Within rev-vdW-DF2, an ordered monolayer of the phosphonic acid C11H23O3P (R-PO(OH)2 → RPO3H* + ½ H2, R = undec-10-enyl) on bare Au(111) (4.58 molecules per nm², 1 per cell) (remark: not checked against measurements; without the herringbone reconstruction) is found to have a monolayer formation energy per molecule from the uncoated substrate and the vapor (negative values favorable) of -1.26 eV, an areal reaction energy ΔE/A (uncoated surface and gas as reference, ΔE < 0 favorable) of -5.8 eV/nm² and a φ (uncoated substrate) of 5.44 eV.

a wurtzite-phase AlN (0001) layer between two grounded Ru (0001) contacts (8 cation planes thick, hcp Ru strained to fit the film, abrupt single-domain model, with 1/3 N removed for each outermost cation at its top interface, polarized away from the top interface) was studied in TASK on r2SCAN+rVV10 geometries (remark: the same calculation in HSE06 missed its lab check), where its electron injection barrier at the electrode from which the polarization points away equals 3.15 eV, its φBn at the interface where P points from the film into the electrode equals 3.99 eV, its hole Schottky barrier height with polarization pointing away from the interface equals 2.88 eV and its hole Schottky barrier height with polarization pointing toward the interface equals 2.04 eV.

Within HSE06-D3(BJ) on r2SCAN+rVV10 geometries, a bilayer of GaSe-type Ga2SSe (S-Ga-Ga-Se from the bottom) on PtSe2 in AbC CbbC stacking (stacking listed bottom to top, anions in uppercase, layers strained to a common in-plane lattice constant) (remark: not checked against measurements) is found to have a potential step ΔV (upper minus lower vacuum) of 267.8 mV.

Within HSE06, Ag on Si's site in β-Si3N4 in P63/m (charge 0, spin 3/2, about Cs symmetry, nucleus: Si with 4 N at 1.71 to 1.74 Å, 4.13 Å from the atom with the most spin, mean of 2 alike) (remark: the isotropic part lacks core polarization) is found to have an isotropic hyperfine interaction with the ²⁹Si nucleus of 5.16 MHz and an anisotropic ²⁹Si hyperfine constant b (A∥ = a + 2b) of -0.53 MHz.

gaseous WBrF4 was studied in ωB97M-V//ωB97X-D3(BJ), where its 2S + 1 of the lowest-energy spin state equals 2.

Within PBEsol on HSE06 geometries, Sn on Zn's site with added H (charge +1; 6.2 Å into the amorphous InGaZn4O7 from the interface; nearest its centre are O at 1.4 Å, O at 1.6 Å and H at 1.7 Å) in a stack of amorphous Al2O3 on amorphous InGaZn4O7 (remark: atoms' shifts narrowly missed their lab check; one small model of the interface; includes a wider rearrangement of the stack) is found to have a defect-induced O 1s core-level binding-energy shift without final-state effects, for an individual atom 1.4 Å from the defect centre of 0.62 eV, a defect-induced O 1s core-level binding-energy shift without final-state effects, for an individual atom 1.6 Å from the defect centre of 0.73 eV, a defect-induced Zn 2p core-level binding-energy shift without final-state effects, for an individual atom 2.2 Å from the defect centre of 0.58 eV, a defect-induced O 1s core-level binding-energy shift without final-state effects, for an individual atom 2.6 Å from the defect centre of 0.94 eV, a defect-induced Zn 2p core-level binding-energy shift without final-state effects, for an individual atom 2.8 Å from the defect centre of 0.40 eV and a defect-induced Zn 2p core-level binding-energy shift without final-state effects, for an individual atom 2.9 Å from the defect centre of 0.51 eV.

the reaction Ta((CH3)3CN)(N(CH3)2)* → Ta(N(CH3)2)* + (CH3)3CN* on Al-terminated Al3Ta(110) precovered with 17.2 Al per nm² (1.4 nm² surface supercell) was studied in optB88-vdW//rev-vdW-DF2 (remark: the same calculation in rev-vdW-DF2 missed its lab check on clean surfaces' barriers; the surface itself rearranges; an adsorbed state may be short-lived; the barrier may be too high, as the path starts above the reactants' lowest state; the saddle has no imaginary mode on a rigid slab; a lower path, on which other bonds change too, may exist), where its reverse reaction barrier with respect to separately adsorbed products equals 1.10 eV.

Within r2SCAN, a Zn atom (bonded to 4 O; 3.39 Å from the defect) at an O vacancy with one H 3.5 Å away (charge -1; as H on metal; the missing O was bonded to 3 In and 1 Zn; the metals nearest to the vacant site are Zn at 1.5 Å, Zn at 1.7 Å, Zn at 1.8 Å, Zn at 2.4 Å and Zn at 3.2 Å) in amorphous InGaZnO4 (remark: such values missed their lab check; a learned potential made the glass; metals trap two of the electrons, and in HSE06 such forms are almost never as stable as charge +1; includes a lasting rearrangement of the glass) is found to have a ⁶⁷Zn quadrupole coupling C_Q (eQV_zz/h) of -19.2 MHz and a η (EFG) of 0.88.

A Zn atom (bonded to 4 O; 3.22 Å from the defect) at an O vacancy (charge 0; the missing O was bonded to 4 Zn; nearest metals Zn at 1.5 Å, Zn at 1.6 Å, Zn at 1.7 Å, Zn at 2.9 Å and Zn at 3.2 Å) in non-crystalline In–Ga–Zn oxide with [In]:[Ga]:[Zn] = 5:1:6 was studied in r2SCAN (remark: such values missed their lab check; a learned potential made the glass), where its ⁶⁷Zn quadrupole coupling C_Q (eQV_zz/h) equals 23.5 MHz and its η (EFG) equals 0.72.

Si on Hf's site next to Ti on Hf's site in HfSiO4 in I41/amd (charge -1, spin 1/2, about Cs symmetry, nucleus: Si with 5 O at 1.69 to 1.94 Å and 1 Si at 2.55 Å, part of the defect, 3.31 Å from the atom with the most spin) was studied in r2SCAN on HSE06 geometries (remark: the isotropic part lacks core polarization), where its isotropic hyperfine interaction with the ²⁹Si nucleus equals -4.01 MHz and its anisotropic ²⁹Si hyperfine constant b (A∥ = a + 2b) equals -0.82 MHz.

Within r2SCAN on r2SCAN+rVV10 geometries, a surface Ag atom (bonded to 2 H and 9 Ag; 0.1 Å above the adsorbate-free surface's top heavy atom) beside the adsorbed product of the step H2 → H* + H* (H2 dissociates at a bond to H) on adsorbate-free Ag (111) facet (surface coverage 0.87 nm⁻²) (remark: the product may have lower forms) is found to have an atoms-in-molecules (AIM) charge on Ag in the ground state of 0.14 e and a Bader charge of Ag with the core hole (hole charge included) of 0.58 e.

An H atom (of a hydroxyl; nearest O at 0.974 and 1.90 Å; its O has Ga at 1.96 Å (which has 5 O), In at 2.21 Å (5 O), In at 2.46 Å (6 O)) at an O vacancy holding two H (charge +2; as one H on metal and a hydroxyl; the missing O was bonded to 2 In and 2 Ga; nearest metals Ga at 1.7 Å, In at 2.3 Å, In at 2.4 Å, Ga at 2.6 Å and In at 3.5 Å) in non-crystalline In–Ga–Zn oxide with [In]:[Ga]:[Zn] = 3:2:1 was studied in r2SCAN (remark: such values missed their lab check, which had only other elements; a learned potential made the glass), where its C_Q(²H) equals 0.267 MHz and its η (EFG) equals 0.09.